Crystal	Space group	Functional	Result
Nb10PbSi	C2/m	SevenNet-0 (machine-learned potential)	polycrystalline shear modulus in the Voigt-Reuss-Hill approximation 15.97 GPa; VRH Young's modulus 46.39 GPa; ν_VRH 0.453; longitudinal wave velocity of the polycrystalline aggregate 4.581 km s⁻¹; polycrystalline transverse sound velocity 1.346 km s⁻¹; Debye temperature (elastic) 173.4 K
Cd2MgSTe2	No. 8	PBEsol	polycrystalline shear modulus in the Voigt-Reuss-Hill approximation 14.35 GPa; VRH Young's modulus 38.89 GPa; ν_VRH 0.355; longitudinal wave velocity of the polycrystalline aggregate 3.605 km s⁻¹; polycrystalline transverse sound velocity 1.710 km s⁻¹
In5Ga3Sb8	I-4m2	PET-OMat-S (machine-learned potential)	polycrystalline shear modulus in the Voigt-Reuss-Hill approximation 19.68 GPa; VRH Young's modulus 50.38 GPa; maximum zone-centre vibrational frequency of the computational cell 185.6 cm⁻¹; ΔE_mix vs. F-43m InSb and F-43m GaSb 14.20 meV/atom; ν_VRH 0.280; empirically estimated Vickers hardness 2.972 GPa
SnSi6C	No. 8	PBEsol	polycrystalline shear modulus in the Voigt-Reuss-Hill approximation 52.46 GPa; VRH Young's modulus 133.4 GPa; ν_VRH 0.271; longitudinal wave velocity of the polycrystalline aggregate 7.015 km s⁻¹; polycrystalline transverse sound velocity 3.930 km s⁻¹; Debye temperature (elastic) 494.3 K
ordered ZnS0.5Se0.25Te0.25	No. 121	Stillinger-Weber (force field)	polycrystalline shear modulus in the Voigt-Reuss-Hill approximation 34.77 GPa; VRH Young's modulus 91.33 GPa; second-order elastic constant C11 118.0 GPa; second-order elastic constant C12 63.88 GPa; second-order elastic constant C13 63.69 GPa; second-order elastic constant C33 114.9 GPa
In3Al3Sb5As	No. 156	PBEsol	polycrystalline shear modulus in the Voigt-Reuss-Hill approximation 23.59 GPa; VRH Young's modulus 61.03 GPa; second-order elastic constant C11 83.24 GPa; second-order elastic constant C12 37.13 GPa; second-order elastic constant C13 25.74 GPa; second-order elastic constant C33 99.92 GPa
Y5B	No. 166	PET-OMat-S (machine-learned potential)	polycrystalline shear modulus in the Voigt-Reuss-Hill approximation 6.44 GPa; VRH Young's modulus 18.14 GPa; second-order elastic constant C11 37.84 GPa; second-order elastic constant C12 32.73 GPa; second-order elastic constant C13 24.20 GPa; second-order elastic constant C33 63.24 GPa
Sr3In4O9	No. 146	SevenNet-0 (machine-learned potential)	polycrystalline shear modulus in the Voigt-Reuss-Hill approximation 41.39 GPa; VRH Young's modulus 111.1 GPa; second-order elastic constant C11 190.2 GPa; second-order elastic constant C12 101.1 GPa; second-order elastic constant C13 65.05 GPa; second-order elastic constant C33 209.3 GPa